Simulation summary

an SnS-type monolayer of SnSiSSe (Si and Se above, Sn and S below), relaxed from a polar start / HSE06 on r2SCAN+rVV10 geometries (remark: not checked against measurements; another form is lower than the polar one) / valence band maximum relative to the vacuum above (at 0.82 of the way from Γ to X): -5.588 eV / conduction band minimum relative to the vacuum above (at 0.12 of the way from Y to S): -4.167 eV
PtSSe/PtS<sub>2</sub> heterobilayer (top/bottom) in AbC/AcB stacking, upper layer S-Pt-Se bottom to top, stacking listed bottom to top, anions in uppercase, layers strained to a common in-plane lattice constant / HSE06 on r2SCAN+rVV10 geometries (remark: not checked against measurements) / valence band maximum relative to the vacuum above (at 0.23 of the way from Γ to K): -5.555 eV / share of the valence band maximum on layer 1 from the bottom: 45 % / share of the valence band maximum on layer 2 from the bottom: 55 % / conduction band minimum relative to the vacuum above (at 0.75 of the way from Γ to K): -3.920 eV / share of the conduction band minimum on layer 1 from the bottom: 11 % / share of the conduction band minimum on layer 2 from the bottom: 89 %
bilayer of GaSe-type Ga2SSe (S-Ga-Ga-Se from the bottom) on SnS2 in AbC AbbA stacking, stacking listed bottom to top, anions in uppercase, layers strained to a common in-plane lattice constant / HSE06 on r2SCAN+rVV10 geometries (remark: not checked against measurements) / valence band maximum relative to the vacuum above (at 0.21 of the way from Γ to K): -6.374 eV / share of the valence band maximum on layer 1 from the bottom: 8 % / share of the valence band maximum on layer 2 from the bottom: 92 % / conduction band minimum relative to the vacuum above (at M): -4.731 eV / share of the conduction band minimum on layer 1 from the bottom: 98 % / share of the conduction band minimum on layer 2 from the bottom: 2 %
bilayer of BiTeCl (Te-Bi-Cl from the bottom) in AbC AbC stacking, anion positions in capital letters, lowest atomic plane first / DFT (LDA) (remark: not checked against measurements) / valence band maximum relative to the vacuum above: -6.925 eV / conduction band minimum relative to the vacuum above: -5.903 eV